{"compound": "M'-type TaYO4", "method": "GGA-PBE", "mean Ta–neighbor distance (6 nearest neighbors) [Å]": 2.031}
{"compound": "ordered CrTa0.5Nb0.5O4", "space_group": "C222, #21", "method": "GGA-PBE", "mean Ta–neighbor distance (6 nearest neighbors) [Å]": 1.993}
{"compound": "VTa2NbSe8", "space_group": "P-1, #2", "method": "r²SCAN", "remark": "not the ground state", "mean Ta–neighbor distance (6 nearest neighbors) [Å]": 2.565}
{"compound": "TaNb2VO8", "space_group": "C222", "method": "GGA-PBEsol", "mean Ta–neighbor distance (6 nearest neighbors) [Å]": 1.992}